DFT results

At the r²SCAN level, tetragonal AgIn$_{5}$S$_{4}$Se$_{4}$ (space group P$\bar{4}$2m, no. 111) shows a computed bandgap of 0.67 eV.
At the vdW-DF-cx level, cubic MnFe$_{2}$Ga (space group Fm$\bar{3}$m, no. 225) (remark: not the ground state) shows a mean atomic volume of 11.1 Å3/atom.
According to BLYP, LaYCu2S4 (space group P-3m1) has a computed bandgap of 1.98 eV.
At the DFT-LDA level, trigonal In$_{2}$Ga$_{2}$S$_{3}$Se (space group P3m1, no. 156) (at 3 GPa) shows a computed bandgap of 0.81 eV.
According to r²SCAN+rVV10, cubic TiTaCr$_{4}$ (space group F$\bar{4}$3m, no. 216) has an E$_{form}$ of 0.04 eV atom⁻¹.
At the GGA-PBEsol level, orthorhombic HfTi$_{2}$O (space group Cmmm, no. 65) shows a transverse elastic wave velocity in the polycrystal of 3.433 km/s and a Debye temperature derived from elastic moduli of 468.6 K.
According to DD-PBE0, reidite (zirconium silicate) (space group I4$_{1}$/a, no. 88) (ε$_{biax}$ = +0.8% in the (001) plane) has a computed E$_{g}$^dir of 6.687 eV.
According to r²SCAN, tetragonal Li$_{2}$NaTaS$_{4}$ (space group P$\bar{4}$2m, no. 111) (ε$_{biax}$ = +3% in the (001) plane) has an energy relative to the unstrained structure of 5.035 meV/atom and an average in-plane normal stress (+ tensile, − compressive) of 0.795 GPa.